crystal	space group	case	functional	remark	result	lab value
InGaSe2	P-6m2	-	SevenNet-l3i5+D3(BJ) (machine-learned potential)	-	elastic constant C44 6.66 GPa; Poisson's ratio (Hill average) 0.329	-
3R graphite (C)	-	-	LDA	-	elastic constant C44 3.44 GPa	-
La2AlNiO6	#123	-	MACE-MPA-0 (machine-learned potential)	-	elastic constant C44 117.0 GPa	-
Ti3MoRuCo	#99	-	MACE-MPA-0 (machine-learned potential)	-	elastic constant C44 45.53 GPa; Poisson's ratio (Hill average) 0.345; longitudinal speed of sound in a polycrystal 5.844 km/s; transverse speed of sound in a polycrystal 2.845 km/s; elastic Debye temperature 389.8 K	-
CaHfO2	#160	-	MACE-MPA-0 (machine-learned potential)	-	elastic constant C44 21.49 GPa; Poisson's ratio (Hill average) 0.383; longitudinal speed of sound in a polycrystal 3.921 km/s; transverse speed of sound in a polycrystal 1.710 km/s; elastic Debye temperature 224.6 K	-
wurtzite InSb	-	-	PBE+D3(BJ)	doubtful	elastic constant C44 15.40 GPa; Poisson's ratio (Hill average) 0.310; Vickers hardness (empirical estimate) 2.729 GPa; longitudinal speed of sound in a polycrystal 3.422 km/s; transverse speed of sound in a polycrystal 1.796 km/s; elastic Debye temperature 182.7 K	InSb (F-43m): microindentation hardness 2.16 GPa, longitudinal speed of sound 3.66 km/s (298 K), transverse speed of sound 1.91 km/s (293 K), Debye temperature 208 K (from elastic constants); InSb (sphalerite, F-43m): Poisson's ratio 0.27
WC-type WN	-	-	PET-OMAD-S (machine-learned potential)	-	elastic constant C44 79.25 GPa; Poisson's ratio (Hill average) 0.351; longitudinal speed of sound in a polycrystal 5.654 km/s; transverse speed of sound in a polycrystal 2.707 km/s; elastic Debye temperature 419.1 K	-
B2AlN3	I-4m2	-	MACE-MPA-0 (machine-learned potential)	-	elastic constant C44 205.8 GPa	-
W	-	-	WC	-	elastic constant C44 148.1 GPa; Poisson's ratio (Hill average) 0.293; longitudinal speed of sound in a polycrystal 5.231 km/s; transverse speed of sound in a polycrystal 2.833 km/s; elastic Debye temperature 374.9 K	C44 151.4 GPa (bcc, single crystal, 298 K), Poisson's ratio 0.284 (bcc, 293 K), longitudinal speed of sound 5.2 km/s (298 K), transverse speed of sound 2887 m/s (293 K, annealed), Debye temperature 400 K (calorimetric, low-temperature limit)
LaBiRu2O6	#146	-	MACE-MPA-0 (machine-learned potential)	-	elastic constant C44 43.76 GPa; Poisson's ratio (Hill average) 0.370; longitudinal speed of sound in a polycrystal 4.698 km/s; transverse speed of sound in a polycrystal 2.135 km/s; elastic Debye temperature 307.0 K	-
ordered KCaAs0.5Sb0.5	#99	-	PET-OMAD-S (machine-learned potential)	-	elastic constant C44 6.70 GPa; Poisson's ratio (Hill average) 0.286; longitudinal speed of sound in a polycrystal 3.458 km/s; transverse speed of sound in a polycrystal 1.893 km/s; elastic Debye temperature 191.8 K	-
LiNbO3-type LiTaO3	-	-	PET-MAD-S 1.6 (machine-learned potential)	-	elastic constant C44 91.53 GPa; Poisson's ratio (Hill average) 0.216; longitudinal speed of sound in a polycrystal 5.729 km/s; transverse speed of sound in a polycrystal 3.450 km/s; elastic Debye temperature 519.1 K	C44 94 GPa (trigonal, single crystal, constant electric field), Poisson's ratio 0.207 (trigonal, 298 K, Hill average of single-crystal elastic constants), longitudinal speed of sound 6.19 km/s, transverse speed of sound 3.514 km/s (trigonal, 298 K, Hill average of measured adiabatic single-crystal elastic constants), Debye temperature 504 K (single crystal, from elastic constants, tantalum-rich crystal, from measured elastic constants)
Sb2Te3	#166	-	SevenNet-0+D3(BJ) (machine-learned potential)	-	elastic constant C44 14.15 GPa; Poisson's ratio (Hill average) 0.371	-
Ti2Ta2Co5Ni	#99	-	PET-OMat-S (machine-learned potential)	-	elastic constant C44 76.28 GPa; Poisson's ratio (Hill average) 0.339; longitudinal speed of sound in a polycrystal 5.108 km/s; transverse speed of sound in a polycrystal 2.523 km/s; elastic Debye temperature 356.3 K	-
L12 CdPt3	-	at the lattice parameters of MnPt3	r²SCAN+rVV10	-	elastic constant C44 123.3 GPa; Poisson's ratio (Hill average) 0.377; longitudinal speed of sound in a polycrystal 4.760 km/s; transverse speed of sound in a polycrystal 2.117 km/s; elastic Debye temperature 289.3 K	-
GaInAsBi	#160	-	LDA	doubtful	elastic constant C44 21.65 GPa; Poisson's ratio (Hill average) 0.298; longitudinal speed of sound in a polycrystal 3.556 km/s; transverse speed of sound in a polycrystal 1.907 km/s; elastic Debye temperature 205.3 K	-
HfMn	#221	-	PBEsol	-	elastic constant C44 57.46 GPa; largest spin moment on one atom 0.873 μB; transverse speed of sound in a polycrystal 2.365 km/s; elastic Debye temperature 316.9 K	-
NbTiCSi	#123	-	MACE-MPA-0 (machine-learned potential)	-	elastic constant C44 51.57 GPa; Poisson's ratio (Hill average) 0.328	-
B2NP	P-6m2	-	LDA	-	elastic constant C44 9.92 GPa; Poisson's ratio (Hill average) 0.276	-
ordered Hf0.5Zr1.5NbN3	#156	-	PET-OMat-S (machine-learned potential)	-	elastic constant C44 167.9 GPa	-
HfNb3O8	#166	-	MACE-MPA-0 (machine-learned potential)	-	elastic constant C44 122.2 GPa	-
YAlN2	P4/mmm	-	SevenNet-0 (machine-learned potential)	-	elastic constant C44 104.3 GPa	-
CrMoN2	#164	-	PET-OMat-S (machine-learned potential)	-	elastic constant C44 245.5 GPa; Poisson's ratio (Hill average) 0.223; longitudinal speed of sound in a polycrystal 8.060 km/s; transverse speed of sound in a polycrystal 4.812 km/s; elastic Debye temperature 755.2 K	-
κ-Fe3AlC	-	-	PBEsol	-	elastic constant C44 71.81 GPa; largest spin moment on one atom 1.026 μB; transverse speed of sound in a polycrystal 4.049 km/s; elastic Debye temperature 615.3 K	-
VSi	#225	-	r²SCAN	-	elastic constant C44 0.59 GPa; Poisson's ratio (Hill average) 0.414	-
Ba3TaTi2O9	#123	-	SevenNet-l3i5 (machine-learned potential)	-	elastic constant C44 89.86 GPa	-
ordered InAs0.4Sb0.6	#160	-	PET-OMat-S (machine-learned potential)	-	elastic constant C44 15.91 GPa	-
cristobalite-type AlPO4	#82	-	MACE-MPA-0 (machine-learned potential)	-	elastic constant C44 17.63 GPa; Poisson's ratio (Hill average) 0.116; longitudinal speed of sound in a polycrystal 5.135 km/s; transverse speed of sound in a polycrystal 3.384 km/s; elastic Debye temperature 434.4 K	AlPO4 (α-quartz type, P3121): Poisson's ratio 0.09 (298 K, Hill average from single-crystal constants, ultrasonic pulse), longitudinal speed of sound 5.29 km/s (298 K, Hill average from single-crystal constants, ultrasonic pulse), transverse speed of sound 3.55 km/s (298 K, Hill average from single-crystal constants, ultrasonic pulse), Debye temperature 492.5 K (298 K, from elastic constants, ultrasonic pulse)
LiBaBi	#189	-	SevenNet-0 (machine-learned potential)	-	elastic constant C44 13.22 GPa	-
ZrSi7C8	#156	-	GFN1-xTB (tight binding)	-	elastic constant C44 -198.8 GPa	-
AlInGa2O6	R3	-	MACE-MPA-0 (machine-learned potential)	-	elastic constant C44 72.33 GPa; Poisson's ratio (Hill average) 0.307; longitudinal speed of sound in a polycrystal 7.014 km/s; transverse speed of sound in a polycrystal 3.704 km/s; elastic Debye temperature 564.8 K	-
ordered Ta0.5Nb0.5P	#174	-	PET-OMat-S (machine-learned potential)	-	elastic constant C44 65.51 GPa	-